Calculated properties

Crystal  Space group  System  Method  Remark  p-projected spin magnetization within the atom's PAW sphere [electrons]
AlN (aluminium nitride)  -  defect pair of Si on the Al site and O on the N site (Si_{Al}–O_{N}), charge -1, spin 1/2, about Cs symmetry, nucleus: O with 3 Al at 1.75 to 1.82 Å, part of the defect, 2.73 Å from the atom with the most spin  HSE06 hybrid DFT  -  0.011
monoclinic hafnium(IV) oxide  -  defect pair of interstitial Cu and Ba on the Hf site (Cu_{i}–Ba_{Hf}), charge 0, spin 1/2, about C1 symmetry, nucleus: O with 1 Cu at 1.90 Å, 2 Hf at 2.02 to 2.13 Å and 1 Ba at 2.46 Å, 1.9 Å from the atom with the most spin  HSE06 hybrid DFT  -  0.073
wurtzite ZnO  P63mc  Cu on Zn's site next to In on Zn's site, charge +1, spin 1/2, about C1 symmetry, nucleus: O with 1 Cu at 1.91 Å and 3 Zn at 1.96 to 1.99 Å, 1.91 Å from the atom with the most spin  HSE06 hybrid DFT  -  0.042
α-aluminum(III) oxide  R-3c  defect pair of Ge on the Al site and F on the O site (Ge_{Al}–F_{O}), charge +1, spin 1/2, about C1 symmetry, nucleus: O with 3 Al at 1.86 to 1.98 Å and 1 Ge at 2.09 Å, 2.09 Å from the atom with the most spin  HSE06 hybrid DFT  this charge is never the stable one  0.063
rutile titanium(IV) oxide  P42/mnm  Pt on the Ti site (Pt_{Ti}), charge +2, spin 1, about C1 symmetry, nucleus: O with 3 Ti at 1.91 to 2.00 Å, 2.76 Å from the atom with the most spin  HSE06 hybrid DFT  -  0.020
HfSiO4 (hafnium(IV) silicate)  I41/amd  defect pair of B on the Si site and B on the Si site (B_{Si}–B_{Si}), charge -1, spin 1/2, about C1 symmetry, nucleus: O with 1 B at 1.44 Å and 2 Hf at 2.13 to 2.21 Å, 2.48 Å from the atom with the most spin  HSE06 hybrid DFT  this charge is never the stable one  0.043
MgO (magnesium monoxide)  -  defect pair of an O vacancy and Ti on the Mg site (V_{O}–Ti_{Mg}), charge 0, spin 1, about C4v symmetry, nucleus: O with 6 Mg at 2.10 to 2.11 Å, 4.59 Å from the atom with the most spin, mean of 4 alike  HSE06 hybrid DFT  -  -0.002
HfZrO4  Pc  F on O's site next to W on Hf's site, polar orthorhombic phase, Hf and Zr in alternate (001) planes, charge 0, spin 3/2, on the O site with 2 Hf and 1 Zr at a mean 2.11 Å, about C1 symmetry, nucleus: O with 1 Hf at 2.04 Å and 2 Zr at 2.04 to 2.15 Å, 2.8 Å from the atom with the most spin  HSE06 hybrid DFT  -  0.012
GaN (gallium mononitride)  -  Os on the Ga site (Os_{Ga}), charge +3, spin 1, about C3v symmetry, nucleus: N with 1 Os at 1.86 Å and 3 Ga at 2.07 to 2.09 Å, 1.86 Å from the atom with the most spin, mean of 3 alike  HSE06 hybrid DFT  -  0.075
Si2N2O  Cmc21  Al on Si's site next to O on N's site, charge -1, spin 1/2, about C1 symmetry, nucleus: O with 2 Si at 1.62 to 1.63 Å, 1.62 Å from the atom with the most spin  HSE06 hybrid DFT  this charge is never the stable one  0.061
beta-Ga2O3  C2/m  C on O's site next to Si on Ga's site, charge 0, spin 1/2, on the Ga site with 4 O at a mean 1.84 Å and the O site with 3 Ga at a mean 1.87 Å, about C1 symmetry, nucleus: O with 1 Si at 1.68 Å and 2 Ga at 2.05 to 2.15 Å, 2.81 Å from the atom with the most spin  HSE06 hybrid DFT  -  0.010
monoclinic ZrO2  P21/c  Cl on O's site next to Ga on Zr's site, charge +1, spin 1/2, on the O site with 3 Zr at a mean 2.09 Å, about C1 symmetry, nucleus: O with 1 Ga at 1.89 Å and 2 Zr at 2.10 to 2.13 Å, 2.72 Å from the atom with the most spin  HSE06 hybrid DFT  this charge is never the stable one  0.020
cubic yttrium sesquioxide  -  defect pair of an O vacancy and Si on the Y site (V_{O}–Si_{Y}), charge +2, spin 1/2, on the Y site with 6 O at a mean 2.28 Å, about C1 symmetry, nucleus: O with 1 Si at 1.68 Å and 3 Y at 2.51 to 2.80 Å, 4.21 Å from the atom with the most spin  HSE06 hybrid DFT  -  0.007
α-quartz germanium(IV) oxide  -  defect pair of interstitial H and F on the O site (H_{i}–F_{O}), charge +1, spin 1/2, about C1 symmetry, nucleus: O with 2 Ge at 1.74 to 1.76 Å, 3.24 Å from the atom with the most spin  HSE06 hybrid DFT  this charge is never the stable one  0.009
β-trisilicon tetranitride  -  vanadium on the Si site, charge 0, spin 1/2, about Cs symmetry, nucleus: N with 2 Si at 1.71 to 1.72 Å and 1 V at 1.84 Å, 1.84 Å from the atom with the most spin, mean of 3 alike  HSE06 hybrid DFT  -  -0.021